crystal, case, method, "tr(ε^S)/3 (static, relative)", static dielectric constant along the long a axis at fixed strain, "low-frequency dielectric constant along [010], clamped cell", "κ along the polar axis c (static, fixed strain)"
polar orthorhombic (Pca21) HfO2 with Be on 6.25% of the cation sites and compensating vacancies on 3.12% of the O sites, "stress-free, one quasi-random Hf30Be2O62 cell", DFT-r2SCAN, 21.7, 18.7, 23.0, 23.3